Computed values

[r²SCAN] zirconium nickel antimonide Zr₅NiSb₃ (space group P6₃/mcm): colour CIELAB (L*) = 75, colour CIELAB (a*) = 1, colour CIELAB (b*) = 4, colour CIELAB (C*) = 4
[r²SCAN] lutetium iron boride LuFe₂B₂ (space group I4/mmm): colour CIELAB (L*) = 79, colour CIELAB (a*) = -2, colour CIELAB (b*) = 4, colour CIELAB (C*) = 4